First-principles data

ordered SnSe₀.₈₇₅Te₀.₁₂₅ (#12) was studied in DFT-PBEsol, where its formation energy per atom equals -0.41 eV atom⁻¹.
Mo₂Re₂S₇Se (#156) was studied in optB88-vdW (remark: doubtful: it includes the strain energy of another functional's geometry), where its formation energy per atom equals -0.68 eV atom⁻¹.
Tl₄PbI₆ (#55) was studied in MACE-MPA-0 (machine-learned potential), where its formation energy per atom equals -0.81 eV atom⁻¹.
Within r2SCAN+rVV10, MoSi₃C₄ (#156) (remark: doubtful: it includes the strain energy of another functional's geometry) is found to have a formation energy per atom of -0.06 eV atom⁻¹.
WCo₃PtNi₃ (#115) was studied in MACE-MPA-0 (machine-learned potential), where its formation energy per atom equals -0.05 eV atom⁻¹.
Within PBE+D3(BJ), AlB3N3P (P3m1) is found to have a formation energy per atom of -0.82 eV atom⁻¹.
Within DFT-PBE, Pt₂Cu₃ (#194) is found to have a formation energy per atom of 0.30 eV atom⁻¹.
AgAl₃ (#221) was studied in PET-OMAD-S (machine-learned potential), where its formation energy per atom equals 0.03 eV atom⁻¹.